tetragonal SnHgRb2Se4 (space group I-42m, no. 121); r2SCAN; net spin moment: 0.00 μB per atom
orthorhombic MgGe2O5 (space group Cmcm, no. 63); Boltzmann equation in r2SCAN; off-diagonal share of the lattice thermal conductivity at 300 K from r2SCAN Boltzmann transport: 9.97 %; anisotropy factor κ_lat(max)/κ_lat(min) at T = 300 K from the BTE with the r2SCAN meta-GGA: 1.13; lowest principal lattice thermal conductivity at 300 K from the phonon Boltzmann equation with r2SCAN force constants: 6.21 W m⁻¹ K⁻¹; mean relative spectral width of the phonon modes at 300 K from Boltzmann transport theory at the r²SCAN level: 3.89 %; κ_l,avg (300 K, phonon BTE, r2SCAN): 6.70 W m⁻¹ K⁻¹; direction-averaged κ_L (r2SCAN, 300 K, 20 nm grains): 3.03 W m⁻¹ K⁻¹
orthorhombic AlInO3 (space group Pnma, no. 62), (121)-oriented surface; r2SCAN; surface formation energy: 1.45 J m-2
cubic Rh2CdO4 (space group Fd-3m, no. 227); r2SCANh (remark: without LO-TO splitting); highest Γ-point phonon frequency: 645 cm-1
monoclinic In2ZnCu2S5 (space group Cm, no. 8); strained cells' levels (r2SCAN, without spin-orbit coupling); electron deformation potential: 5.0 eV
Cd6MnO8 (space group Fm-3m); r2SCAN+U; incompressibility: 140 GPa
tetragonal digallium pentatelluride (space group I4/m, no. 87); G0W0@HSE06 with spin-orbit coupling; E_inv (G0W0, negative for inverted bands): 2.14 eV; classification margin from one-shot GW: 2.14 eV
hexagonal Ga2Sr2I (space group P63/mmc, no. 194); rev-vdW-DF2; formation energy per atom: -0.92 eV per atom